DFT results

Within harmonic transition-state theory on optB88-vdW//rev-vdW-DF2, Mo–ligand bond scission on Mo(111) (Mo((CH3)3CN)2* → Mo((CH3)3CN)* + (CH3)3CN*) (remark: the same calculation in rev-vdW-DF2 missed its lab check on barriers) is found to have a log10 k_fwd (s⁻¹) at 200 °C of -0.1, a log10 k_fwd (s⁻¹) at 300 °C of 2.2, a log10 k_fwd (s⁻¹) at 400 °C of 3.8 and a 300 °C reverse rate constant per site at unit coverages, log10(k/s⁻¹) of 7.8.
the elementary step RuI2* + * → RuI* + I* on Ru(0001) was studied in harmonic transition-state theory on optB88-vdW//rev-vdW-DF2 (remark: the same calculation in rev-vdW-DF2 missed its lab check on barriers), where its log10 k_fwd (s⁻¹) at 200 °C equals 11.7, its log10 k_fwd (s⁻¹) at 300 °C equals 11.8 and its log10 k_fwd (s⁻¹) at 400 °C equals 11.9.